DFT results

At the LDA level, a 3-layer stack of WSi2N4 in AbBcBbA CaAbAaC AbBcBbA stacking (stacking notation starts at the bottom, capitals mark anions) (remark: not checked against measurements) shows a lattice constant (fixed at the monolayer value) of 2.885 Å, a change in electrostatic potential from the bottom vacuum to the top vacuum of 0.0 mV and an out-of-plane 2D polarisation (positive upwards) of 0.000 pC/m.
At the PBE0-D3(BJ)//ωB97X-D3(BJ) level, the gas-phase dissociative ionization e⁻ + CoCl2(NMe3) → CoCl(NMe3)⁺ + Cl + 2 e⁻ (remark: not checked against measurements) shows a thermochemical threshold E_th(0 K) of 10.67 eV.
According to RPBE, the (43-72) twin boundary in hcp Ru (remark: the same calculation in r2SCAN missed its lab check) has a grain boundary formation energy of 1.922 J m⁻².
At the rev-vdW-DF2//r2SCAN+rVV10 level, adsorbed H2O on Si(111):CH3 with every surface Si site bearing one CH3 (undissociated, 0.87 molecules/nm²) (remark: not checked against measurements) shows an E_ad (negative values indicate attraction to the surface) of -0.11 eV.
At the scalar-relativistic PBE0 level, the isolated neutral Ca–Ba diatomic system (ΔE = E_pair − ΣE_atom, lowest electronic state identified) (remark: not checked against measurements) shows an E_int at R = 0.7 Å of 632.1 eV, an E_int at R = 0.8 Å of 407.2 eV, an E_int at R = 0.9 Å of 275.4 eV, an E_int at R = 1 Å of 190.0 eV, an E_int at R = 1.1 Å of 129.9 eV and an E_int at R = 1.2 Å of 89.84 eV.
At the r2SCAN-D4//ωB97X-D3(BJ) level, the gas-phase reaction MoO2Br2 + Si(NH2)4 → MoO2(NHSi(NH2)3)Br + HBr (second reactant: a molecular model of an amino group; surface modeled: silicon nitride) (remark: not checked against measurements; the saddle lies below the separated products; another of the model's groups binds in the highest saddle, which may lie too low) shows a 298 K activation enthalpy for the singlet channel measured from the separated-reactant asymptote of -13.0 kJ mol⁻¹.
According to RPBE, the Cl-for-Al substitution at the Σ11 (113) symmetric [1-10] tilt GB in Al3Sc (L1_2) (solute coverage of one atom per 1.11 nm²) (remark: not checked against measurements) has a Rice-Wang strengthening energy per solute atom (positive = strengthening, negative = embrittling), solute left at its as-cleaved site of -2.24 eV.
At the HSE06 on r2SCAN geometries level, an O atom (bonded to 1 Ga and 3 Zn; 3.38 Å from the defect) at interstitial H (charge +1; as a hydroxyl; nearest metals Zn at 2.2 Å, Zn at 2.4 Å, Zn at 2.4 Å, Ga at 2.6 Å and Zn at 2.8 Å) in amorphous indium gallium zinc oxide with an atomic ratio of In:Ga:Zn = 1:3:6 (remark: such values missed their lab check; a learned potential made the glass; includes a lasting rearrangement of the glass) shows a C_Q(¹⁷O) of -2.51 MHz.
According to r2SCAN+rVV10, a thin-film Al0.67Sc0.33N(0001) capacitor (wurtzite phase, SrO-terminated SrRuO3(001) electrodes, short-circuited) (8 cation planes thick, ordered alloy with zigzag chains of the rarer cation, cubic perovskite SrRuO3 strained to fit the film, abrupt single-domain model, polarity named as it started, at the interface that the polarization points away from) (remark: not checked against measurements; the electrode is strained by up to 6.2%; the film didn't stay uniform, so its phase and any polarization are only the starting ones; an electrode reconstructed) has an interplanar distance from the film's interfacial cation layer to the nearest electrode plane of 2.72 Å, a vertical buckling in the electrode's terminating layer at the interface of 0.23 Å, an electrode Bader charge (half nearest the interface) of 1.67 e/nm², an average Bader charge of the film's outermost N atoms of -2.08 e and a maximum height of the film's N atoms above its outermost cation plane of 0.53 Å.
At the RPBE//rev-vdW-DF2 level, the (011) surface of ZrSi2 (Cmcm) (outer planes as cut: Si2/Zr/Si/Si at depths of 0.0/0.5/0.7/1.1 Å, axes: 3.7 × 14.8 × 3.7 Å) (remark: not checked against measurements; the surface reconstructs far from this termination) shows a vacuum work function of 4.3 eV. Experiment gives ZrSi2 (Cmcm) a work function of 3.8 eV (298 K).
According to r2SCAN, a Zn atom (bonded to 4 O; 2.27 Å from the defect) at an O vacancy (charge +2; the missing O was bonded to 1 In, 1 Ga and 1 Zn; nearest metals Ga at 1.9 Å, In at 2.1 Å, Zn at 2.3 Å, Zn at 3.2 Å and Zn at 3.3 Å) in amorphous indium gallium zinc oxide with an atomic ratio of In:Ga:Zn = 1:1:4 (remark: not checked against measurements; a learned potential made the glass; includes a lasting rearrangement of the glass; without the cell's charged background, about 0.2 eV higher per unit of positive charge; with the core hole its sign may differ) has a Zn 1s binding energy shift without final-state effects, relative to the Zn average in the defect-free film of -0.03 eV and a defect-induced initial-state shift in the Zn 1s binding energy of the same atom of 0.20 eV.
At the HISS level, an O vacancy near the interface of monoclinic HfO2 with its (001) face on amorphous SiO2 (z = 0.6 Å into a-SiO2 (z = 0 at interface 2), bonding neighbors: 1 Hf, 1 Si) (remark: one site in one model; the same calculation in HSE06 missed its lab check) shows an ε(0/-1) − E_VBM (monoclinic HfO2) of 6.03 eV.
At the ωB97M-V//ωB97X-D3(BJ) level, the gas-phase reaction e + GeH3(SH) → SH⁺ + GeH3 + 2e (remark: not checked against measurements) shows a thermochemical threshold E_th(0 K) of 13.67 eV.
According to ωB97M-V/SMD//B3LYP-D4, the first TS of Si-N bond scission by the H2F3⁻ ion in aqueous solution (Si(NH2)3-N(SiH3)2 cluster model of silicon nitride) (3 further explicit waters, etchant at 1 mol/L, associative path; at this point: Si-F forms) has a Si-N WBO (bond to leaving group) of 0.76, an intrinsic atomic orbital (IAO) charge on the Si center of 1.73 e, a leaving N atom charge (IAO) of -1.32 e and a Si-F WBO (bond being formed) of 0.13.
At the r2SCAN+rVV10 level, one Zn atom on free-standing monolayer 1H-MoS2 with two neighbouring empty S columns (remark: this method missed its lab check) shows an adsorption energy at the most stable site, relative to the isolated atom (positive = bound) of 1.40 eV, a relative energy of the permeation transition state (reference: isolated atom) of 0.41 eV, a most favorable site energy measured from bulk zinc of 0.29 eV, a transition-state energy of through-layer migration, bulk zinc as reference of 2.09 eV, a relative energy of the deepest site (zero: adatom on pristine sheet) of -1.20 eV and a transition-state energy for passing through the sheet, relative to an adatom on the pristine sheet of 0.60 eV.
At the rev-vdW-DF2 level, W(C2H5)F3 on the (110) surface of tungsten shows a shortest adsorbate-surface W-W bond length of 2.55 Å, a shortest C–W bond length between adsorbate and surface of 2.46 Å, a shortest H–W bond length between adsorbate and surface of 1.96 Å, a shortest F–W bond length between adsorbate and surface of 2.14 Å, a W-C bond length of the adsorbed species of 2.17 Å and a C-H bond length of the adsorbed species of 1.19 Å.
According to PBE0-D3(BJ) on r2SCAN+rVV10 geometries, the reaction Si-H + H2S → Si-SH + H2 of one molecule with one Si-H bond in hydrogenated amorphous silicon carbonitride (a-SiCN:H, 39 at.% H, Si36N22C28H54 cell) (at one 1.49 Å bond picked as typical, with the attacked Si bonded to H at 1.49, N at 1.74, N at 1.75 and C at 1.88 Å, and the leaving H to 1 Si) (remark: the glass is a bond-switching model) has a calculated zone-centre energy gap of the cell prior to the molecule's arrival of 5.67 eV, a calculated zone-centre energy gap of the cell before the neighbouring molecule reacts of 5.67 eV, a calculated E_LUMO − E_HOMO at Γ for the TS cell of 4.76 eV and a calculated Γ-point electronic gap of the cell in the reaction's final state of 5.54 eV.
According to transition-state theory on CCSD(T)//PBE0-D3(BJ), the gas-phase reaction HfCp2Me2 + HF → HfCpMe2F + CpH (remark: not checked against measurements; the barrier from the reactants' complex may be much higher) has a lg(k′/s⁻¹) at 200 °C and 100 Pa coreactant partial pressure, pseudo-first-order of -4.9, a lg(k′/s⁻¹) at 300 °C and 100 Pa coreactant partial pressure, pseudo-first-order of -3.5 and a lg(k′/s⁻¹) at 400 °C and 100 Pa coreactant partial pressure, pseudo-first-order of -2.5.
According to HSE06-D3(BJ)//r2SCAN+rVV10, the reaction O-H* + AlMe3 → O-AlMe2* + CH4 (AlMe3 = trimethylaluminium) at a full inhibitor layer of bis(dimethylamino)dimethylsilane (bound by SiMe2(NMe2)2 + H* → SiC4H12N* + C2H7N; 2.1 per nm²), less one molecule per cell, on amorphous SiO2 with 4.1×10¹⁴ OH/cm² (lateral cell area: 1.45 nm²) (remark: not checked against measurements; one patch of a glass that a learned potential made; the reference layer relaxed to a lower form; the slab has a lower form) has a ΔE_TS (vs. separated reactants) of -0.42 eV, an E_TS − E_IS, with the adsorbed state as initial state (IS) of 0.74 eV, a shift of the transition-state energy by the inhibitor, inhibited less uninhibited surface, each at its best site of 0.46 eV, an E(adsorbed products) − E(separated reactants) of -2.09 eV and an E(separated products) − E(separated reactants) of -1.91 eV.
At the HSE06 on r2SCAN+rVV10 geometries level, polar orthorhombic (Pca21) Hf0.25Zr0.75O2 with Ce on 3.12% of the cation sites (stress-free, one quasi-random Zr24Hf7CeO64 cell, uniform polarization reversal through the tetragonal structure) shows a calculated band-gap energy (at the transition state) of 4.2 eV.
According to LDA, ZnS (wurtzite), Ca content 16.7% of cation sites (zero external stress, random alloy modelled by one Zn40Ca8S48 SQS) (remark: not checked against measurements; functionals disagree widely) has an electromechanical coupling factor kt² of 10.1 %.
At the TASK level, an O vacancy near the interface of SiO2 on the ±c polar faces of 4H-SiC (depth 3.4 Å from interface 1 into amorphous SiO2, 4H-SiC Si face (0001), site bonded to 2 Si) (remark: one site in one model; shallow levels aren't counted) shows a favored charge state with the Fermi energy at the 4H-SiC VBM of 2 e and a stable charge state at the CBM of 4H-SiC of 0.00 e.
According to PBE0-D3(BJ)/SMD//B3LYP-D4 with no outer waters, the aqueous equilibrium [Si(C2H4NO2)(OH)4]⁻ + C2H5NO2 ⇌ [Si(C2H4NO2)2(OH)3]⁻ + H2O (ligand, in any protonation state: glycinate) (remark: not checked against measurements, and ωB97M-V/SMD's mean absolute error on binding constants is 8.1 log units) has a log K at 25 °C of -3.4.
According to HSE06, S on O's site in Pb2ZrTiO6 (R3m) (on the 9b site with 1 Ti + 1 Zr neighbours at a mean 2.05 Å) (remark: a further charge may be stable) has an upper limit of the stable charge-state range of 6 e and a lowest value of q among the stable charge states of 0.00 e.